Formula  Symmetry  System  Theory  Remark  Result
Cu₃Pd  Pm3̄m, no. 221  superlattice intrinsic stacking fault on (111), R = 1/3[1̄1̄2]  PBEsol on r²SCAN geometries  the same calculation in r2SCAN missed its lab check  planar fault energy -18.7 mJ/m²
BAs  F-43m  antiphase boundary on (112), mean of two inequivalent boundaries  r2SCAN meta-GGA  not checked against measurements  planar fault energy 746 mJ/m²
InN  P63mc  I2 stacking fault on (0001), under 2% tensile biaxial strain in the plane  LDA on r²SCAN geometries  not checked against measurements  planar fault energy 92.7 mJ/m²
AlNi  Pm3̄m, no. 221  antiphase boundary on (110), displacement vector 1/2[11̄1], after lateral sliding from the ideal structure, 3% compressive strain normal to the plane, including work against that constant stress  LDA on r²SCAN geometries  the same calculation in r2SCAN missed its lab check  planar fault energy 636 mJ/m²
SiC  P63mc  stacking fault (4,3) on (0001), 6H polytype, Zhdanov numbers counted towards the Si face  r2SCAN meta-GGA  not checked against measurements  planar fault energy 0.6 mJ/m²
MgO  Fm3̄m, no. 225  coherent twin boundary through the anions on (111)  r2SCAN meta-GGA  not checked against measurements  planar fault energy 692 mJ/m²
hcp Ti₀.₈₃₃Al₀.₁₆₇ random alloy with an I2 stacking fault on (0001)  -  solute atoms not allowed to segregate  r2SCAN meta-GGA  this method missed its lab check; a lower, probably false magnetic state was set aside; this method probably overstates the magnetism  excess energy of the fault per unit area 144 mJ/m²
AlSb  F4̄3m, no. 216  antiphase boundary on (110), free-hole density of 2×10²⁰ /cm³  HSE06 on r²SCAN geometries  not checked against measurements; the cell has little or no gap  planar fault energy 407 mJ/m²
Rh  Fm3̄m, no. 225  coherent twin boundary on (111), ε_zz = +3% (z ∥ plane normal), enthalpy at the corresponding fixed σ_zz  r2SCAN meta-GGA  not checked against measurements  planar fault energy 108 mJ/m²
TeZn  F4̄3m, no. 216  antiphase boundary on (110), laterally shifted from the ideal geometry, under 2% biaxial tension in the fault plane  r2SCAN meta-GGA  not checked against measurements  planar fault energy 1127 mJ/m²
Nb  Im3̄m, no. 229  coherent twin boundary on (112), with in-plane displacement from the ideal configuration, normal strain ε_⊥ = −3%, including work against constant σ_⊥  LDA on r²SCAN geometries  not checked against measurements  planar fault energy 299 mJ/m²
AsIn  F4̄3m, no. 216  antiphase boundary on (110), after in-plane rigid-body translation from the ideal structure, hole concentration 2×10²⁰ cm⁻³  LDA on r²SCAN geometries  not checked against measurements  planar fault energy 351 mJ/m²
AuCu₃  Pm3̄m, no. 221  superlattice intrinsic stacking fault on (111), 1/3[1̄1̄2] shift, stretched by 3% perpendicular to the fault, work against the constant load included  LDA on r²SCAN geometries  the same calculation in r2SCAN missed its lab check  planar fault energy 54.2 mJ/m²
Pb  Fm3̄m, no. 225  coherent twin boundary on (111)  RPBE on r²SCAN geometries  not checked against measurements  planar fault energy 22.8 mJ/m²
GaSb  F-43m  antiphase boundary on (110), with 2×10²⁰ free holes per cm³  HSE06 on r²SCAN geometries  not checked against measurements; the cell has little or no gap  planar fault energy 202 mJ/m²
SeZn  F4̄3m, no. 216  intrinsic stacking fault on (111), ε_zz = +3% (z ∥ plane normal), enthalpy at the corresponding fixed σ_zz  r2SCAN meta-GGA  not checked against measurements  planar fault energy 12.3 mJ/m²
GaN  F4̄3m, no. 216  antiphase boundary on (112), with a lateral rigid-body shift off the ideal structure, averaged over both inequivalent boundaries  r2SCAN meta-GGA  not checked against measurements; the two boundaries charge each other, so it depends on their spacing  planar fault energy 4050 mJ/m²
CdSe  F4̄3m, no. 216  twin lamella three spacings thick on (111), for the two interfaces together  PBEsol on r²SCAN geometries  not checked against measurements  planar fault energy 3.2 mJ/m²
BN  F4̄3m, no. 216  intrinsic stacking fault on (111)  r2SCAN meta-GGA  -  planar fault energy 208 mJ/m²; unrelaxed fault energy 224 mJ/m²
AlAs  F-43m  intrinsic stacking fault on (111), under 2% tensile biaxial strain in the plane  PBEsol on r²SCAN geometries  not checked against measurements  planar fault energy 27.9 mJ/m²
Pt₃Ti  Pm3̄m, no. 221  superlattice extrinsic stacking fault on (111), 1/3[1̄1̄2] shear on each of two adjacent planes  LDA on r²SCAN geometries  the same calculation in r2SCAN missed its lab check  planar fault energy -80.3 mJ/m²
Be  P63/mmc  I2 stacking fault on (0001)  PBEsol on r²SCAN geometries  not checked against measurements  planar fault energy 501 mJ/m²
PbSe  Fm-3m  coherent twin boundary through the cations on (111)  HSE06 on r²SCAN geometries  not checked against measurements  planar fault energy 200 mJ/m²
Re  P6₃/mmc, no. 194  I1 stacking fault on (0001), ε_∥ = −2% (biaxial, in-plane, tension positive)  r2SCAN meta-GGA  not checked against measurements  planar fault energy 66.1 mJ/m²
(111) intrinsic SF in a zincblende Ga₀.₇₅In₀.₂₅Sb mixed crystal with randomly distributed alloy atoms  -  solute atoms not allowed to segregate  HSE06 on r²SCAN geometries  the same calculation in r2SCAN missed its lab check  excess energy of the fault per unit area 38.3 mJ/m²
Si  Fd3̄m, no. 227  intrinsic stacking fault on (111), free-hole density of 2×10²⁰ /cm³  HSE06 on r²SCAN geometries  not checked against measurements  planar fault energy 49.3 mJ/m²
intrinsic SF on (111) in a disordered face-centred cubic Al₀.₉₁₇Zn₀.₀₈₃ alloy  -  solute atoms not allowed to segregate  RPBE on r²SCAN geometries  the same calculation in r2SCAN missed its lab check  excess energy of the fault per unit area 132 mJ/m²
NbSi2  P6222  stacking fault on (0001), with a shift of 1/6[2-1-10]  r2SCAN meta-GGA  this method missed its lab check  planar fault energy 424 mJ/m²
I2 stacking fault on (0001) in a random wurtzite Ga0.833Sc0.167N alloy  -  solute atoms not allowed to segregate  r2SCAN meta-GGA  this method missed its lab check  excess energy of the fault per unit area 140 mJ/m²
OZn  P6₃mc, no. 186  I1 stacking fault on (0001), 10×10²⁰ e⁻/cm³ in the conduction band  LDA on r²SCAN geometries  not checked against measurements  planar fault energy 21.5 mJ/m²
RuSi  Pm3̄m, no. 221  antiphase boundary on (110), R = 1/2[11̄1], after in-plane sliding away from the ideal structure  LDA on r²SCAN geometries  the same calculation in r2SCAN missed its lab check  planar fault energy 331 mJ/m²
RhAl  Pm-3m  antiphase boundary on (110), with a shift of 1/2[1-11], after sliding sideways from the ideal structure, under 2% compressive biaxial strain in the plane  r2SCAN meta-GGA  this method missed its lab check  planar fault energy 695 mJ/m²